PBE0-D3(BJ) run on gas-phase reaction BH3(AsH3) → BH3 + AsH3 finished: B-As internuclear distance to the outgoing ligand in the undissociated reactant = 2.051 Å, cumulative Wiberg-Mayer bond order of the leaving ligand to the remaining fragment = 0.90, relaxed force constant of the bond that breaks = 123 N/m, Q_Bader(L), L = leaving ligand, reactant geometry = 0.16 e, ΔE_elec for dissociation into unrelaxed fragments = 138 kJ mol⁻¹